* V2WNb2 (R-3m): DFT-r2SCAN density of states within about 0.2 eV of the Fermi level 1.249 states/eV per atom, shear modulus (Hill average) 31.72 GPa, Young's modulus (Hill average) 90.47 GPa, elastic constant C11 241.6 GPa, elastic constant C12 181.3 GPa, elastic constant C13 188.3 GPa
* Co2Al3 (I4/mmm, no. 139): DFT-PBEsol density of states within about 0.2 eV of the Fermi level 0.450 states/eV per atom, spin polarisation near the Fermi level 2.96 %, shear modulus (Hill average) 87.69 GPa, Young's modulus (Hill average) 222.5 GPa, elastic constant C11 243.9 GPa, elastic constant C12 130.5 GPa
* NbAl5 (R32, no. 155): DFT-PBEsol elastic constant C33 269.4 GPa, elastic constant C44 93.98 GPa, Poisson's ratio (Hill average) 0.196, longitudinal speed of sound in a polycrystal 7.563 km/s, transverse speed of sound in a polycrystal 4.651 km/s, elastic Debye temperature 605.7 K
* KAgHgS2 (C2/m), +3% biaxial strain in the (010) plane: DFT-HSE06 lattice constant a 16.31 Å, lattice constant b 4.126 Å, lattice constant c 9.148 Å, density 4.658 g/cm³, mean distance to the nearest neighbour 2.626 Å, shortest distance from Hg to its first shell of neighbours 2.431 Å